First-principles data

[Al(C₅H₇O₂)(H₂O)₄]2+ in water, octahedral, singlet, ligand bound by 2 carbonyl O; ligand, in any protonation state: acetylacetonate
functional: B3LYP-D4/C-PCM with no outer waters
shortest bond length from Al to the ligand's carbonyl O: 1.836 Å
longest bond length from Al to the ligand's carbonyl O: 1.844 Å
distance from Al to the nearest coordinated water oxygen: 1.916 Å
Al–H2O bond length (max): 1.946 Å

substitutional S at a lattice site 2.3 Å below the stepped Mo(321) surface
functional: r2SCAN+rVV10 on rescaled rev-vdW-DF2 geometries
remark: the same calculation in rev-vdW-DF2 missed its lab check on pure metals
E_f(S_Mo) referenced to H₂S(g) − H₂(g) and solid Mo: 1.10 eV
E_segr from a like site at 4.0 Å depth to this site (negative if exothermic): -0.44 eV

amorphous InGaZnO4 with 6.9 OH per nm², C atom (in C6H17N2OZr; bonded to 3 H and C; one of 2 alike) of the adsorbed product of the step O-Zr(NEtMe)3* + H2O → O-Zr(NEtMe)2(OH)* + HNEtMe (earlier: Zr(NEtMe)4 binds at O-H and loses NEtMe as HNEtMe), coverage 0.86 per nm²
functional: r2SCAN ΔSCF on r2SCAN+rVV10 geometries
remark: not checked against measurements; one small patch, and a learned potential made the glass; the surface is metastable, as it has a lower form; the product may have lower forms
core-level C 1s binding-energy shift (relative to C bonded to 3 H and C in gaseous Zr(NEtMe)4): -0.45 eV
initial-state part of the C 1s shift (relative to C bonded to 3 H and C in gaseous Zr(NEtMe)4): 0.29 eV
final-state (screening) part of the C 1s shift (relative to C bonded to 3 H and C in gaseous Zr(NEtMe)4): -0.74 eV

gaseous Ir(NMe2)⁻, doublet, anion of: (dimethylamido)iridium
functional: r2SCAN-D4//ωB97X-D3(BJ)
ΔE_elec (quartet − doublet): 0.21 eV

free-standing 2H-MoS₂ monolayer containing Nb_Mo beside V_S
functional: rev-vdW-DF2
remark: not checked against measurements
formation energy when neutral (from bcc Nb, bcc Mo and α-S): 2.47 eV

Cl_i defect in amorphous In-Ga-Zn oxide, cation ratio In:Ga:Zn = 1:1:4, at a site where it rests at charge -1 as a chloride ion, with Cl bonded to Zn at 2.31 Å, Zn at 2.71 Å, Fermi level at the conduction band minimum, against ½Cl2
functional: DD-PBE0
remark: a learned potential made the glass; not checked against measurements; one site in one model
ΔE_f (charge -1): -1.77 eV

4H-SiC (P63mc), N on C's site next to a vacancy of Si, 4H polytype, charge -2, spin 1/2, on the hexagonal site of C and the quasi-cubic site of Si, about C1 symmetry, nucleus: C with 3 Si at 1.83 to 1.84 Å, with the most spin
functional: PBEsol on HSE06 geometries
A_iso(¹³C): 84.9 MHz
axial component b of the carbon-13 hyperfine tensor (A∥ = a + 2b): 46.7 MHz
site spin magnetisation (Voronoi-cell integration): 0.540 electrons

rock salt AlN with Hf on 18.8% of the cation sites and compensating vacancies on 6.25% of the cation sites, stress-free, one quasi-random Al36Hf9N48 cell
functional: HSE06 on r2SCAN+rVV10 geometries
remark: this method missed its lab check
calculated E_gap (counting any defect levels): 3.0 eV

Si₃N₄ glass, reaction Si-N + NH3 → Si-NH2 + H-N of one molecule with one Si-N bond, at one 1.65 Å bond picked for a low transition state and for a low product, with the attacked Si bonded to 4 N, and the leaving N to 3 Si at angles of 118° and 132° to the bond
functional: rev-vdW-DF2 on r2SCAN+rVV10 geometries
remark: not checked against measurements; a learned potential made the glass
reactant complex energy with respect to the isolated molecule and the empty glass: -0.67 eV

amorphous indium-gallium oxide (1:2 In:Ga), O atom (bonded to 2 In and 1 Ga; to 3 In and 1 Ga without the defect; 2.10 Å from the defect) at interstitial H (charge -1; as a hydroxyl; nearest metals Ga at 2.4 Å, In at 2.5 Å, In at 2.8 Å, Ga at 2.9 Å and Ga at 3.0 Å)
functional: r2SCAN
remark: such values missed their lab check; a learned potential made the glass; it may ionize in a larger cell; metals trap two of the electrons, and in HSE06 such forms are almost never as stable as charge +1
nuclear quadrupole coupling constant C_Q of ¹⁷O: 2.48 MHz
electric field gradient asymmetry parameter: 0.89

amorphous SiOCN (hydrogen content 11 at.%, cell composition Si₄₀O₄₀N₁₈C₁₀H₁₄), reaction Si-O + HF → Si-F + H-O of one molecule with one Si-O bond, at one 1.63 Å bond picked as typical, with the attacked Si bonded to 2 O, 1 N and 1 C, and the leaving O to 2 Si at an angle of 126° to the bond
functional: r2SCAN+rVV10
remark: barely checked against measurements; the glass is a bond-switching model; probably about 0.2 eV too low, to judge by coupled cluster on molecules; the attacked bond doesn't fully break
energy of the activated complex relative to the free gas and the bare glass: 1.12 eV
activation barrier ΔE‡ referenced to the molecule's most stable precursor state at the bond: 1.90 eV

amorphous In-Ga-Zn oxide (In:Ga:Zn = 1:2:1), O atom (neighbours Ga at 1.90 Å (which has 4 O), Zn at 1.90 Å (4 O), In at 2.10 Å (6 O), In at 2.47 Å (6 O)), defect-free, quenched sample 3, 1 eV broadening, energy scale calibrated to ZnO's measured peak
functional: r2SCAN with a full core hole
remark: such values missed their lab check; a learned potential made the glass
onset energy of the oxygen K-edge NEXAFS spectrum at the 0.25 Mb level: 532.32 eV
intensity-weighted mean energy of the O K-edge absorption (528–548 eV): 538.73 eV
O K-edge XAS peak position (1st of 2 peaks): 534.1 eV
O K-edge XAS peak position (peak 2 of 2): 539.6 eV

gas-phase dissociation BCl(NMe2)⁺ → B(NMe2)⁺ + Cl
functional: ωB97M-V//ωB97X-D3(BJ)
remark: not checked against measurements
E_diss at 0 K: 5.80 eV

wurtzite-structure AlN with an overall cation-site In fraction of 8.33% and the dopants placed only in every other basal plane, stress-free, Al44In4N48 cell, single domain
functional: r2SCAN+rVV10
clamped-ion piezoelectric stress constant e33: -0.48 C/m²
ion-relaxation contribution to e33: 1.90 C/m²
clamped-ion C33: 463 GPa

gas-phase dissociative ionization e⁻ + MoCpH(CO)3 → MoCpH(CO)2⁺ + CO + 2 e⁻
functional: B2GP-PLYP-D3(BJ)//ωB97X-D3(BJ)
remark: not checked against measurements
0 K thermochemical limit for the reaction: 9.62 eV

LuIr3B2 (P6/mmm)
functional: r2SCAN
remark: the lattice has imaginary phonons at 295 K in one or more functionals
a-axis lattice constant: 5.4147 Å
c lattice constant: 3.1112 Å

gas-phase protolysis WH2Cp2 + HI → WHCp2I + H2
functional: PBE0-D3(BJ)//ωB97X-D3(BJ)
remark: the same calculation in ωB97M-V missed its lab check on transition metals' reaction enthalpies
enthalpy change of the reaction at 298 K: -75.7 kJ/mol

amorphous gallium-zinc oxide (1:5 Ga:Zn), O atom (bonded to 4 Zn; 3.67 Å from the defect) at an O vacancy (charge +2; the missing O was bonded to 1 Ga and 2 Zn; nearest metals Zn at 2.3 Å, Zn at 2.6 Å, Zn at 2.7 Å, Zn at 2.7 Å and Ga at 3.1 Å)
functional: r2SCAN
remark: such values missed their lab check; a learned potential made the glass; includes a lasting rearrangement of the glass
nuclear quadrupole coupling constant C_Q of ¹⁷O: 2.21 MHz
electric field gradient asymmetry parameter: 0.81

first transition state in the aqueous oxidation of the Si-Si bond of SiH2(OH)-SiH2OH (a cluster model of silicon) by peracetic acid, 3 further explicit waters, etchant at 1 mol/L, multistep oxidation; at this point: Si-O forms and 2 H transfers
functional: B3LYP-D4/C-PCM
length of the Si–Si bond to the leaving group: 2.353 Å
magnitude of the imaginary frequency ν‡: 526 1/cm
bond-forming Si–O distance: 2.061 Å
∠(incoming group···central atom–leaving group): 91 degrees

gas-phase reaction Ti(C5Me5)(OiPr)3 → Ti(C5Me5)H(OiPr)2 + Me2CO
functional: transition-state theory on PBE0-D3(BJ)
remark: not checked against measurements
log10 k∞ (s⁻¹) at 200 °C: -10.8
log10 k∞ (s⁻¹) at 300 °C: -6.6
log10 k∞ (s⁻¹) at 400 °C: -3.6

gas-phase reaction Ti(CH2tBu)(NMe2)3 → Ti(NMe2)3 + CH2tBu
functional: PBE0-D3(BJ)
enthalpy of bond dissociation at 298 K: 245.1 kJ/mol
entropy of reaction, ΔS_rxn (T = 298 K, P = 1 bar): 207 J/(mol K)

a bilayer of MoSSe (S-Mo-Se from the bottom) on MoSe2 sliding from AbA BaB to AbA CbC stacking, sites lettered from the bottom, anions in capitals, strained to a common lattice
functional: optB86b-vdW
remark: not checked against measurements; sensitive to the choice of valence shells
interlayer binding energy E_b (AbA BaB stacking): 25.21 meV/Å²
E_barrier for sliding from AbA BaB: 22.41 meV per unit cell
sliding barrier per unit area E_b/A from AbA BaB stacking: 2.439 meV/Å²
energy barrier to leaving the AbA CbC stacking order by sliding: 7.04 meV per unit cell
max. interlayer shear stress (initial stacking AbA BaB): 548 MPa

H at the coincidence boundary between Ru (0001) and WC-prototype TaN (0001) terminated by N, one solute atom per 1.01 nm², matched at 16:13 surface cells, rotated by 13.9°, TaN strained by 2.2% and 2.2%
functional: PBEsol
remark: the same calculation in r2SCAN missed its lab check; an idealized interface, with no sites tried inside the TaN; the fracture surfaces are metastable
Rice-Wang ΔW_sep per solute, solute retained on the cleaved TaN surface (< 0 embrittling): -1.36 eV

gas-phase dissociative ionization e⁻ + CoCp(CO) → Co(CO) + Cp⁺ + 2 e⁻
functional: B2GP-PLYP-D3(BJ)//ωB97X-D3(BJ)
remark: not checked against measurements
0 K thermochemical limit for the reaction: 12.26 eV

baddeleyite-type hafnium oxide, Br-on-O substitution (Br_O), on the O site with 3 Hf neighbours at a mean 2.08 Å, net spin 1 μB at charge +2 and 0 μB at charge +1
functional: r2SCAN + one-dimensional multiphonon theory with HSE06 coupling
remark: it has rearranged away from the named sites; one charge is never the lowest (negative U); the host also self-traps holes; from an extrapolated curve; such values missed their lab check badly, and real capture can be far faster
direct NMP hole capture cross section, 300 K, charge state +1: 5.5e-21 cm²

the transition state of the gas-phase oxidative addition WCp2 + NH3 → WH(NH2)Cp2, triplet path
functional: ωB97X-D3(BJ)
N···H separation in the bond undergoing cleavage: 1.35 Å
N–H Mayer BO (bond being broken): 0.39
r(W–N) for the bond being formed: 2.13 Å
forming-bond W-N Mayer BO: 0.60
r(W–H) for the bond being formed: 1.80 Å
forming-bond W-H Mayer BO: 0.57

gas-phase dissociative ionization e⁻ + i-Si4H10 → SiH(SiH3)2 + SiH3⁺ + 2 e⁻
functional: ωB97M-V//ωB97X-D3(BJ)
remark: not checked against measurements
0 K thermochemical limit for the reaction: 11.16 eV

a-SiO₂ with an OH site density of 4.1 sites/nm², reaction Mo(cht)(CO)3 → Mo(cht)(CO)2* + CO (Mo(cht)(CO)3 = tricarbonyl(cycloheptatriene)molybdenum) at a full inhibitor layer of butylphosphonic acid (bound by BuPO3H2 + OH* → PC4H10O3* + H2O; 3.4 per nm²), less one molecule per cell,, 1.45 nm² cell
functional: rev-vdW-DF2//r2SCAN+rVV10
remark: not checked against measurements; a spectator ligand has slipped on or left its metal; one patch of a glass that a learned potential made; the slab has a lower form
reaction energy before product desorption, relative to the separated reactants: 1.54 eV
ΔE, separated reactants → separated products: 1.68 eV

the gas-phase dissociative electron attachment e⁻ + MoClBr3 → MoClBr2 + Br⁻
functional: CCSD(T)//ωB97X-D3(BJ)
remark: not checked against measurements; some of this molecule's thresholds have a large triples correction
0 K thermochemical limit for the reaction: -0.47 eV

gas-phase reaction NbHF4 → NbF3 + HF
functional: ωB97M-V//PBE0-D3(BJ)
remark: not checked against measurements; a ground state's spin is unsure
reaction enthalpy ΔH_r at T = 298 K: 218.4 kJ/mol
reaction Gibbs energy, Δ_rG, at T = 298 K and p = 1 bar: 169 kJ/mol
reaction Gibbs energy, Δ_rG, at T = 500 K and p = 1 bar: 137 kJ/mol
reaction Gibbs energy, Δ_rG, at T = 700 K and p = 1 bar: 105 kJ/mol

the reactant complex of the gas-phase oxidative addition Ir(acac) + HI → IrH(acac)I, singlet; acac: acetylacetonate
functional: ωB97M-V//ωB97X-D3(BJ)
remark: not checked against measurements
enthalpy minus the summed enthalpies of the isolated reactants, all at 298 K: -116.4 kJ/mol

cleavage of the Si-N bond in Si(NHSiH₃)₃-NH₂ (Si3N4 cluster model) by aqueous F⁻ in the presence of NH₄⁺, 3 further explicit waters, etchant at 1 mol/L, its parts already together, an alternative to the lowest path found, associative path
functional: LC-ωPBE-D3(BJ)/SMD//B3LYP-D4
remark: this method missed its lab check; ωB97M-V's Si-N barriers are far below those from measured etch rates
largest free energy barrier at 25 °C measured from the reactants or any preceding minimum: 55.8 kJ/mol